Calculated properties

LiNa₇B₄O₁₀ (space group P1, No. 1)
functional: DFT-LDA
remark: doubtful: it includes the strain energy of another functional's geometry
formation energy referenced to the C2/c phases of Na₄B₂O₅ and Li₄B₂O₅: 12.68 meV per atom